Simulation summary

Interstitial N in zinc-blende ZnSe in F-43m was studied in DD-RSH-CAM (remark: a lower state may be missing; this method missed its lab check on levels), where its zero phonon line (electron capture at charge +1) equals 2.11 eV, its relaxation energy (electron capture at charge +1) equals 0.63 eV, its mean phonon energy (electron capture at charge +1) equals 58 meV, its classical barrier to nonradiative capture (electron capture at charge +1) equals 0.88 eV, its emission peak if radiative (electron capture at charge +1) equals 1.48 eV and its emission width at 300 K (electron capture at charge +1) equals 0.50 eV.